rhombohedral ordered AlAs$_{0.5}$Sb$_{0.5}$ (No. 160) by PBE → effective mass of electrons 0.10 m_0
trigonal ordered SnS$_{0.5}$Se$_{1.5}$ (No. 164), at 1 GPa by PBE+D3(BJ) → effective mass of electrons 0.26 m_0
rhombohedral ordered In$_{0.5}$GaAl$_{0.5}$O$_{3}$ (No. 146) by revPBE+D3(BJ) → effective mass of electrons 0.26 m_0
Sb$_{2}$AsPSe$_{8}$, two-dimensional (2D) nanosheet by PBEsol (remark: doubtful: the gap is so narrow that the bands may be inverted) → effective mass of electrons 0.27 m_0
Mg6ZnO7 (R-3m), -1% uniaxial strain along [11-20] by r2SCAN → effective mass of electrons 0.49 m_0
orthorhombic Ge$_{2}$N$_{2}$O (No. 36), +1.5% biaxial strain in the (001) plane, other dimensions held by PBE → effective mass of electrons 0.30 m_0
BaCdSbF (P4/nmm) by r2SCAN → effective mass of electrons 0.20 m_0
hexagonal B$_{4}$N$_{3}$P (No. 187) by r2SCAN+D3(BJ) (remark: doubtful: the gap is so narrow that the bands may be inverted) → effective mass of electrons 0.05 m_0
monoclinic ordered WSe$_{1.75}$Te$_{0.25}$ (No. 8), +0.8% uniaxial strain along [010] by GFN1-xTB (tight binding) (remark: doubtful) → effective mass of electrons 0.60 m_0
trigonal ordered In$_{0.5}$Ga$_{0.25}$Al$_{0.25}$N (No. 156), -1% biaxial strain in the (0001) plane by PBE → effective mass of electrons 0.10 m_0
Al3PAs2 (I-4m2) by LDA (remark: doubtful) → effective mass of electrons 0.31 m_0
tetragonal Li$_{4}$AgBr$_{5}$ (No. 139), at 0.5 GPa by PBE → effective mass of electrons 0.39 m_0
rhombohedral La$_{2}$ScAlO$_{6}$ (No. 148), +1.6% biaxial strain in the (0001) plane by LDA (remark: doubtful) → effective mass of electrons 2.16 m_0
monoclinic ordered W$_{0.5}$Mo$_{0.5}$S$_{2}$ (No. 12), at 1.5 GPa by PBE+D3(BJ) (remark: doubtful) → effective mass of electrons 0.54 m_0
cubic perovskite yttrium orthoaluminate by AM05 → effective mass of electrons 0.45 m_0
GaB2AsSb2 (Imm2) by PBE → effective mass of electrons 0.30 m_0
rhombohedral ordered Sc$_{0.4}$In$_{0.4}$Al$_{0.2}$N (No. 160) by r2SCAN+rVV10 → effective mass of electrons 0.46 m_0
monoclinic ordered Mg$_{0.5}$Zn$_{0.5}$WO$_{4}$ (No. 3), -1.2% uniaxial strain along [001] by PBE → effective mass of electrons 1.59 m_0
GaInAl2N4 (P4/mmm), at 4 GPa by GLLB-SC (remark: doubtful) → effective mass of electrons 0.30 m_0
SiO2 (P6222) by r2SCAN → effective mass of electrons 0.52 m_0; vs experimental value: SiO2 (amorphous): electron mass = 0.5 m_e (film, tunnelling effective mass, thermally grown thin oxide, Fowler-Nordheim tunnelling)
wurtzite boron nitride by LDA → effective mass of electrons 0.41 m_0
cubic K$_{4}$SnS$_{4}$ (No. 215), +1.5% biaxial strain in the (001) plane, other dimensions held by PBEsol+D3(BJ) → effective mass of electrons 0.43 m_0
monoclinic Rb$_{2}$NaAgTi$_{2}$O$_{6}$ (No. 5), +6.75% shear strain between [001] and [010] by PBEsol → effective mass of electrons 0.90 m_0
trigonal PbSiN$_{2}$ (No. 156), +0.5% biaxial strain in the (0001) plane by PBE+D3(BJ) (remark: doubtful) → effective mass of electrons 0.60 m_0
Ba2ZrSnO6 (P4/mmm) by PBE → effective mass of electrons 0.39 m_0
tetragonal ordered KCl$_{0.8}$I$_{0.2}$ (No. 123) by r2SCAN → effective mass of electrons 0.46 m_0
orthorhombic ordered Si$_{0.5}$Ge$_{0.5}$ (No. 44), +0.5% biaxial strain in the (010) plane by PBEsol → effective mass of electrons 0.25 m_0
tetragonal CaPb$_{2}$Zr$_{3}$O$_{9}$ (No. 99) by PBEsol → effective mass of electrons 0.46 m_0
CdZnTe2 (P-4m2), -2.4% biaxial strain in the (110) plane by PBE+D3(BJ) → effective mass of electrons 0.08 m_0
tetragonal potassium hexachlorostannate, -1.5% uniaxial strain along [001] by LDA → effective mass of electrons 0.52 m_0
ordered WS$_{1.5}$Se$_{0.5}$, two-dimensional (2D) nanosheet, +4% biaxial strain in its plane by PW91 → effective mass of electrons 0.29 m_0
tetragonal RbScTi$_{2}$O$_{6}$ (No. 121), at 10 GPa by r2SCAN → effective mass of electrons 1.33 m_0